Calculated properties

- MgCuP in F-43m: DFT (r2SCAN) closest Cu–P contact distance 2.51 Å, closest Mg–P contact distance 2.51 Å
- TeS7Br2 in Pnma: r2SCAN+rVV10 smallest sulfur–sulfur separation d_min 2.01 Å, closest Te–S contact distance 2.50 Å, closest Te–Br contact distance 2.58 Å